[LAK ΔSCF on r2SCAN geometries] amorphous InGaZnO4 of low density (4.75 g/cm³), O atom (neighbours Ga at 1.94 Å (which has 4 O), Zn at 2.00 Å (4 O), In at 2.17 Å (5 O), In at 2.25 Å (5 O); 1.8 Å from the defect) at an O vacancy (charge +2; the missing O was bonded to 2 In and 1 Ga; nearest metals Ga at 1.7 Å, In at 2.5 Å, In at 2.7 Å, Zn at 3.1 Å and In at 3.4 Å) (remark: not checked against measurements; a learned potential made the glass; without the cell's charged background, about 0.2 eV higher per unit of positive charge): O 1s chemical shift in binding energy, referenced to the average of all O sites in the defect-free film = 0.70 eV
[r2SCAN ΔSCF] monoclinic hafnium dioxide (P2_1/c, No. 14), Se-for-O substitution, charge 0, on the O site with 3 Hf at 2.04 to 2.14 Å, atom: O with 4 Hf at 2.06 to 2.26 Å, 4.3 Å from the defect (remark: such values missed their lab check): O 1s BE shift referenced to the same crystallographic site in the pristine host = 0.34 eV, O 1s binding energy minus its site-averaged value in the defect-free lattice = 0.58 eV, O 1s BE shift due to initial-state effects, relative to the same lattice site in the pristine bulk = 0.30 eV, final-state contribution to the O 1s core-level shift relative to the same site in the perfect crystal = 0.04 eV
[HSE06 ΔSCF on r2SCAN+rVV10 geometries] α-cristobalite SiO2(101) surface with 4.9 single silanol groups per nm², O atom (in C3H8ClOSi; bonded to H and Si; accepting an H bond from O, donating an H bond to O) of the adsorbed product of the step O-Si(nPr)Cl2* + H2O → O-Si(nPr)Cl(OH)* + HCl (earlier: Si(nPr)Cl3 binds at O-H and loses Cl as HCl), surface concentration Γ = 0.61 nm⁻² (remark: not checked against measurements; the product may have lower forms): O 1s CLS relative to O coordinated to 2 H in an isolated H2O molecule = -1.65 eV
[LAK ΔSCF on r2SCAN geometries] orthorhombic Hf0.5Zr0.5O2 slab between the (111) surfaces of two TiN electrodes, with a further 5.6 O atoms per square nanometre, O atom (bonded to 1 Ti at 1.92 Å and 2 Zr at 2.01 to 2.07 Å; 1.9 Å into the orthorhombic Hf0.5Zr0.5O2 from the electrode's outer plane that the polarization points away from) in a stack (remark: atoms' shifts narrowly missed their lab check; one small model of the interface; the oxide has a head-to-head domain wall; the shift's zero is unsure by a few tenths of an eV): shift in oxygen 1s binding energy from the average for orthorhombic-phase Hf0.5Zr0.5O2 lying 3 to 5.5 Å from the metal electrode = -1.47 eV